Computed values

PET-OMAD-S (machine-learned potential) run on NbZnF6 [P312, No. 149], +1.6% (0001) biaxial strain (remark: without LO-TO splitting) finished: top zone-centre optical mode = 593 cm^-1
HSEsol run on NbNi2Si2 [I4/mmm], on the lattice of ZrNi2Si2 (remark: without LO-TO splitting) finished: top zone-centre optical mode = 517 cm^-1
MACE-MPA-0 (machine-learned potential) run on BaSrAsI [R3m], +1.6% biaxial strain in the (11-20) plane (remark: without LO-TO splitting) finished: top zone-centre optical mode = 136 cm^-1
SevenNet-0 (machine-learned potential) run on CrNb7 [Cmmm, No. 65] (remark: without LO-TO splitting) finished: top zone-centre optical mode = 163 cm^-1
PET-MAD-S 1.6+D3(BJ) (machine-learned potential) run on PtHf2S5Se [P3m1, No. 156], +2% [1-100] uniaxial strain, lateral dimensions fixed (remark: without LO-TO splitting) finished: top zone-centre optical mode = 336 cm^-1
DFT (LDA) run on AgYMg2 [F-43m, No. 216] (remark: without LO-TO splitting) finished: top zone-centre optical mode = 255 cm^-1
DFT (r2SCAN) run on LiCsGeF6 [P312, No. 149] (remark: without LO-TO splitting) finished: top zone-centre optical mode = 610 cm^-1
PET-OMat-S (machine-learned potential) run on ZnPt2Rh [Cmmm, No. 65], -4.5% (001) biaxial strain (remark: without LO-TO splitting) finished: top zone-centre optical mode = 249 cm^-1
DFT (r2SCAN) run on Zn7S4TeSe2 [Cm, No. 8] (remark: without LO-TO splitting) finished: top zone-centre optical mode = 326 cm^-1
DFT (PBEsol) run on PbMnAg2Se4 [I-42m, No. 121] (remark: doubtful: it relaxed to a cell whose proportions differ from the given one's by over 8%; without LO-TO splitting) finished: top zone-centre optical mode = 261 cm^-1
DFT (r2SCAN) run on CoMo [P4/mmm, No. 123], same cell size and shape as MoIr (remark: without LO-TO splitting) finished: top zone-centre optical mode = 218 cm^-1
PET-OMAD-S (machine-learned potential) run on Rb2Te5 [C2/m, No. 12] (remark: without LO-TO splitting) finished: top zone-centre optical mode = 137 cm^-1
hybrid DFT (HSE06) run on ZnCu2SiS2Se2 [Fmm2, No. 42], under biaxial strain of -3% in the (001) plane, other dimensions fixed (remark: without LO-TO splitting) finished: top zone-centre optical mode = 510 cm^-1
DFT (r2SCAN) run on ScCaLiF6 [P3, No. 143] (remark: without LO-TO splitting) finished: top zone-centre optical mode = 467 cm^-1
optB88-vdW run on Pb4YSr [I-4m2, No. 119] (remark: doubtful: it relaxed to a cell whose proportions differ from the given one's by over 8%; without LO-TO splitting) finished: top zone-centre optical mode = 105 cm^-1
DFT (PBEsol) run on half-Heusler AlLiSi (remark: without LO-TO splitting) finished: top zone-centre optical mode = 371 cm^-1
PET-OMAD-S (machine-learned potential) run on Si5C3Ge2 [I-4m2, No. 119] (remark: without LO-TO splitting) finished: top zone-centre optical mode = 722 cm^-1
hybrid DFT (HSE06) run on Al3CuAg2 [Pm, No. 6] (remark: without LO-TO splitting) finished: top zone-centre optical mode = 349 cm^-1
rVV10 run on Mg2GeZnO4 [Pmm2] (remark: without LO-TO splitting) finished: top zone-centre optical mode = 581 cm^-1
DFT (r2SCAN) run on PdNb2 [Fmmm, No. 69], under biaxial strain of +1% in the (100) plane, other dimensions fixed (remark: without LO-TO splitting) finished: top zone-centre optical mode = 218 cm^-1
PET-OMat-S (machine-learned potential) run on Zn3Hg2S2Te3 [R3m, No. 160], -1% (10-10) biaxial strain (remark: without LO-TO splitting) finished: top zone-centre optical mode = 304 cm^-1
hybrid DFT (HSE06) run on ZnPd3 [Pm-3m, No. 221], -1.5% (001) biaxial strain (remark: without LO-TO splitting) finished: top zone-centre optical mode = 220 cm^-1
DFT (PBEsol) run on VO2(R) (remark: without LO-TO splitting) finished: top zone-centre optical mode = 696 cm^-1; vs experiment: VO2 (low-temperature phase, P21/c): highest zone-centre phonon = 710 cm⁻¹ (infrared-active, E perpendicular to a_m, infrared spectroscopy)
DFT (r2SCAN) run on GaInPSb [R3m, No. 160] (remark: without LO-TO splitting) finished: top zone-centre optical mode = 319 cm^-1